When K2Hg2Bi (space group Immm, #71) is calculated with r2SCAN+rVV10, the density of states at the Fermi level with spin-orbit coupling is 0.38 per eV per atom.

We ran r²SCAN on TiTaPdCu (space group P4mm, #99) and found that its density of states at the Fermi level with spin-orbit coupling is 0.53 per eV per atom.